At the r²SCAN+rVV10 level, Fe4Ir (space group I4/m) shows a largest site-resolved magnetic moment of 2.93 μ_B, a μ0M of 2.26 T, an abs(P(EF)) of 12 % and an energetic preference for ferromagnetism over the lowest-lying alternative ordering of 216 meV per magnetic atom. According to r²SCAN+U, CaMo2O4 (space group Fd-3m) has a computed minimum direct band gap of 3.21 eV and a computed band gap including spin-orbit coupling of 3.02 eV. At the r²SCAN+U level, cubic CCTO (space group Im3̄) shows a magnetic moment of 0.00 Bohr magnetons per atom. At the DFT-r2SCAN level, perovskite strontium chromite shows a volumetric mass density of 5.63 g/cm³, a decomposition energy ΔEd (compound minus competing phases) of 23 meV atom⁻¹, a cohesive energy (E_coh) of 5.44 eV/atom and a DOS at the Fermi level of 0.45 per eV per atom. At the DFT-r2SCAN level, cubic Fe₂NiAl (space group F4̄3m) shows a volumetric mass density of 7.06 g/cm³, a decomposition energy ΔEd (compound minus competing phases) of 50 meV atom⁻¹, a cohesive energy (E_coh) of 4.68 eV/atom and a DOS at the Fermi level of 0.31 per eV per atom. At the phonons at Γ and the response to a field (r²SCAN) level, Ag2CdGeS4 (space group Pmn21) shows an εs (AMSET input) of 9.2 and an effective polar phonon frequency in energy units of 28 meV. According to Kwant, on bands from HSE06 with spin-orbit coupling, orthorhombic LiInGeO₄ (space group Pnma) (remark: or more) has a tunnelling resistance at zero bias of 5 log₁₀ of Ω cm². At the DFT-r2SCAN level, tetragonal Ca₂ZnGe₂O₇ (space group P4̄2₁m) shows an incompressibility of 88 GPa. According to DFT-r2SCAN, Dy2Rh3In (space group P-3m1) has a r2SCAN square-wire resistivity ρ (w = 8 nm, T = 300 K, any SOC correction included) of 48.5 μΩ-cm, an electron Drude lifetime τD at T = 300 K from r2SCAN, with spin–orbit correction if any of 28.4 fs, a Ziman resistivity ρe-ph at T = 77 K (r²SCAN plus SOC correction, if any) of 3.26 μΩ-cm, a Drude plasma energy at the r2SCAN level, with any correction for the spin-orbit interaction of 3.19 eV, a r2SCAN phonon-limited temperature coefficient of resistivity α at 300 K with any correction for spin-orbit coupling of 0.348 % per K and an electrical resistivity anisotropy ratio (max/min) of 1.00. According to r²SCAN+rVV10, CaSe (space group F-43m) has an incompressibility of 36 GPa. In experiments on CaSe (Fm-3m), the bulk modulus is 52 GPa (298 K, isothermal). At the PBEsol, with independent particles level, hexagonal Tm₆CoBi₂ (space group P6̄2m) (gap: HSE06, wavelength: 365, period: 100, width: 30, height: 150) shows a n (film, λ = 365 nm) of 2.60 and a thin-film extinction coefficient (k) at λ = 365 nm of 2.54. At the G0W0@r²SCAN level, Nowotny–Juza LiMgAs shows a computed smallest vertical QP gap minus fundamental QP gap (G₀W₀ without e–h interaction) of 0.50 eV.